Calculated properties

Au3 Ga2 Mg3 (C2/m) was studied in r²SCAN, where its CIE 1976 lightness equals 92, its CIE 1976 a* coordinate equals -1, its color parameter b* equals 1 and its C* equals 1.

Within r²SCAN, Cu1 Mg4 Pd5 (P4/mmm) is found to have a CIE 1976 lightness of 83, a CIE 1976 a* coordinate of 3, a color parameter b* of 7 and a C* of 7.

Cu1 Sc2 Zn1 (P4/mmm) was studied in r²SCAN, where its CIE 1976 lightness equals 70, its CIE 1976 a* coordinate equals 3, its color parameter b* equals 0.00 and its C* equals 3.

Al10 Lu1 Os2 (Cmcm) was studied in r²SCAN, where its CIE 1976 lightness equals 80, its CIE 1976 a* coordinate equals -1, its color parameter b* equals 0.00 and its C* equals 1.

Au8 Bi3 La1 (R3m) was studied in r²SCAN, where its CIE 1976 lightness equals 82, its CIE 1976 a* coordinate equals 0.00, its color parameter b* equals 2 and its C* equals 2.

Within r²SCAN, Au1 Zn5 Zr4 (C2/m) is found to have a CIE 1976 lightness of 74, a CIE 1976 a* coordinate of 4, a color parameter b* of 3 and a C* of 5.

Within r²SCAN, Ca1 La3 N4 (Pm-3m) is found to have a CIE 1976 lightness of 49, a CIE 1976 a* coordinate of 3, a color parameter b* of 3 and a C* of 4.

Cu1 Ru2 Sc3 (Cmmm) was studied in r²SCAN, where its CIE 1976 lightness equals 73, its CIE 1976 a* coordinate equals 1, its color parameter b* equals 4 and its C* equals 4.

Sc2HfCu3 (Cmmm) was studied in r²SCAN, where its CIE 1976 lightness equals 70, its CIE 1976 a* coordinate equals 3, its color parameter b* equals 9 and its C* equals 10.

Al6 Cu5 Ir1 (Immm) was studied in r²SCAN, where its CIE 1976 lightness equals 84, its CIE 1976 a* coordinate equals 1, its color parameter b* equals 1 and its C* equals 1.

V2MoPt (P4/mmm) was studied in r²SCAN, where its CIE 1976 lightness equals 83, its CIE 1976 a* coordinate equals 2, its color parameter b* equals 5 and its C* equals 5.

Within r²SCAN, Ni5Pt2Cu (I4/mmm) is found to have a CIE 1976 lightness of 87, a CIE 1976 a* coordinate of 1, a color parameter b* of 4 and a C* of 4.

Within r²SCAN, B1 Co1 Mo1 (Pnma) is found to have a CIE 1976 lightness of 82, a CIE 1976 a* coordinate of 1, a color parameter b* of 4 and a C* of 4.

Within r²SCAN, ordered Hf0.75Zr0.25Sb0.5P0.5 (P3m1) is found to have a CIE 1976 lightness of 72, a CIE 1976 a* coordinate of 0.00, a color parameter b* of 1 and a C* of 1.

Ge2 Rh1 Ti3 (Immm) was studied in r²SCAN, where its CIE 1976 lightness equals 77, its CIE 1976 a* coordinate equals 3, its color parameter b* equals 4 and its C* equals 5.

Ag10 Ca1 Y1 (Pmmm) was studied in r²SCAN, where its CIE 1976 lightness equals 90, its CIE 1976 a* coordinate equals -2, its color parameter b* equals 13 and its C* equals 13.

Within r²SCAN, Ba3 Ga2 Pt4 (C2/m) is found to have a CIE 1976 lightness of 73, a CIE 1976 a* coordinate of 1, a color parameter b* of 4 and a C* of 4.

Mg1 Pt2 Sc1 (P4/mmm) was studied in r²SCAN, where its CIE 1976 lightness equals 83, its CIE 1976 a* coordinate equals -1, its color parameter b* equals 8 and its C* equals 8.

Within r²SCAN, Dy1 S1 (Fm-3m) is found to have a CIE 1976 lightness of 92, a CIE 1976 a* coordinate of -5, a color parameter b* of 26 and a C* of 26.

LaCuSn (F-43m) was studied in r²SCAN, where its CIE 1976 lightness equals 73, its CIE 1976 a* coordinate equals 2, its color parameter b* equals 1 and its C* equals 2.

Within r²SCAN, Cu2AsS3 (Cmc21) is found to have a CIE 1976 lightness of 55, a CIE 1976 a* coordinate of -8, a color parameter b* of -9 and a C* of 12.

YbPtSb (F-43m) was studied in r²SCAN, where its CIE 1976 lightness equals 68, its CIE 1976 a* coordinate equals -3, its color parameter b* equals -6 and its C* equals 7.

Within r²SCAN, La2 Si3 Zn6 (P-62m) is found to have a CIE 1976 lightness of 82, a CIE 1976 a* coordinate of -4, a color parameter b* of 2 and a C* of 4.

Within r²SCAN, Ga5 Ir1 La1 Pt1 (Imm2) is found to have a CIE 1976 lightness of 79, a CIE 1976 a* coordinate of 2, a color parameter b* of 4 and a C* of 4.

Pt2 Y1 Zr1 (P21/m) was studied in r²SCAN, where its CIE 1976 lightness equals 73, its CIE 1976 a* coordinate equals -2, its color parameter b* equals -3 and its C* equals 4.

Al5 Ca1 Pt3 (Cmcm) was studied in r²SCAN, where its CIE 1976 lightness equals 83, its CIE 1976 a* coordinate equals 2, its color parameter b* equals 19 and its C* equals 19.

W2Ir5Pt (Amm2) was studied in r²SCAN, where its CIE 1976 lightness equals 80, its CIE 1976 a* coordinate equals -2, its color parameter b* equals -2 and its C* equals 2.

Ga5 Pd1 Ru4 (P4/mmm) was studied in r²SCAN, where its CIE 1976 lightness equals 69, its CIE 1976 a* coordinate equals -1, its color parameter b* equals -5 and its C* equals 5.

Within r²SCAN, Pd1 Rh1 Sn1 Y1 (F-43m) is found to have a CIE 1976 lightness of 71, a CIE 1976 a* coordinate of 6, a color parameter b* of 1 and a C* of 6.

Within r²SCAN, Ag1 Au1 Mg1 Sc1 (F-43m) is found to have a CIE 1976 lightness of 76, a CIE 1976 a* coordinate of -1, a color parameter b* of 9 and a C* of 9.

Within r²SCAN, Cu1 Pd2 Zr3 (P4/mmm) is found to have a CIE 1976 lightness of 81, a CIE 1976 a* coordinate of -1, a color parameter b* of 31 and a C* of 31.

V11Ir (Immm) was studied in r²SCAN, where its CIE 1976 lightness equals 80, its CIE 1976 a* coordinate equals 0.00, its color parameter b* equals 3 and its C* equals 3.